Simulation summary

According to r2SCAN+rVV10, the band of the C-H stretch of CH3 bonded to Si and W (the lower in wavenumber of 2 such; 2 modes per cell) at the reacting site after the step SiMe3(NMe2) → SiMe3* + NMe2* on clean W(110) surface (1.1 nm² cell) (remark: such values missed their lab check in r2SCAN+rVV10; the product may have lower forms) has a harmonic wavenumber of the band's lowest mode of 2565 cm-1 and a harmonic wavenumber of the band's highest mode of 2586 cm-1. At the r2SCAN+rVV10 level, the band of the C-H stretch of CH bonded to two C and Hf (10 modes per cell) at the reacting site before the step O-Hf(C5H5)2Cl* + H2O → O-Hf(C5H5)2(OH)* + HCl (earlier: HfCp2Cl2 binds at O-H and loses Cl as HCl) on (101) surface of α-cristobalite SiO2 with 4.9 Q³ silanols/nm² (1.6 nm² cell) (remark: such values missed their lab check in r2SCAN+rVV10) shows a harmonic wavenumber of the band's lowest mode of 3205 cm-1, a harmonic wavenumber of the band's highest mode of 3262 cm-1, a harmonic wavenumber (as seen by a field normal to the surface) of 3237 cm-1 and a harmonic wavenumber (as seen by a field parallel to the surface) of 3231 cm-1. According to r2SCAN+rVV10, the band of the bend of CH bonded to two C and Ir (the 5th highest in wavenumber of 5 such; 3 modes per cell) at the reacting site before the step C5H5* + H* → CpH (earlier: CpH dissociates at a bond to H) on bare Ir(111) (1.0 nm² cell) (remark: such values missed their lab check in r2SCAN+rVV10) has a harmonic wavenumber of the band's lowest mode of 839 cm-1 and a harmonic wavenumber of the band's highest mode of 862 cm-1. According to r2SCAN+rVV10, the band of the bend of CH bonded to two C and Ru (mixed with the C-C stretch of CH bonded to two C and Ru; the 2nd highest in wavenumber of 5 such; 2 modes per cell) at the reacting site after the step O-H* + Ru(EtCp)2 → O-Ru(EtCp)* + EtCpH on OH-terminated α-Al2O3(0001) with 15.3 bridging OH nm⁻² (1.4 nm² cell) (remark: such values missed their lab check in r2SCAN+rVV10; the product may have lower forms) has a harmonic wavenumber of the band's lowest mode of 1205 cm-1 and a harmonic wavenumber of the band's highest mode of 1234 cm-1. According to r2SCAN+rVV10, the band of the rock of CH3 bonded to Si (the higher in wavenumber of 2 such; 3 modes per cell) at the reacting site after the step SiMe3(NMe2) → SiMe3* + NMe2* on bare Cu(100) (1.0 nm² cell) (remark: such values missed their lab check in r2SCAN+rVV10; the product may have lower forms) has a harmonic wavenumber of the band's lowest mode of 825 cm-1 and a harmonic wavenumber of the band's highest mode of 842 cm-1. At the r2SCAN+rVV10 level, the band of the antisymmetric C-H stretch of CH3 bonded to N (2 modes per cell) at the reacting site after the step SiMe3(NMe2) → SiMe3* + NMe2* on clean Mo(110) surface (1.1 nm² cell) (remark: such values missed their lab check in r2SCAN+rVV10; the product may have lower forms) shows a harmonic wavenumber of the band's lowest mode of 3004 cm-1 and a harmonic wavenumber of the band's highest mode of 3009 cm-1. At the r2SCAN+rVV10 level, the band of the Si-N stretch of NH2 bonded to Si (2 modes per cell) at the reacting site after the step N-H* + HfCl4 → N-HfCl3* + HCl on (10-10)-oriented β-Si3N4 with 4.5 NH2 and 4.5 NH surface species per nm² (1.3 nm² cell) (remark: such values missed their lab check in r2SCAN+rVV10; the product may have lower forms) shows a harmonic wavenumber of the band's lowest mode of 800 cm-1 and a harmonic wavenumber of the band's highest mode of 814 cm-1. At the r2SCAN+rVV10 level, the band of the bend of SiH bonded to Ge and two Si (2 modes per cell) beside the reacting site before the step Si2H6(g) → Si2H5* + H* (at two bonded surface atoms (bare Si and bare Ge)) on otherwise H-terminated Si(110) (1.3 nm² cell) shows a harmonic wavenumber of the band's lowest mode of 615 cm-1 and a harmonic wavenumber of the band's highest mode of 636 cm-1.